Computed values

low-density amorphous InGaZnO4 (4.75 g/cm³), O atom (bonded to 2 In, 1 Ga and 1 Zn; 3.63 Å from the defect) at an O vacancy (charge +2; the missing O was bonded to 3 In and 1 Ga; nearest metals In at 2.0 Å, Ga at 2.2 Å, In at 2.4 Å, In at 2.8 Å and Zn at 3.5 Å)
functional: HSE06 on r²SCAN geometries
remark: such values missed their lab check; a learned potential made the glass; the sign means little, as η is near 1
electric quadrupole coupling constant C_Q of the O-17 nucleus: 2.53 MHz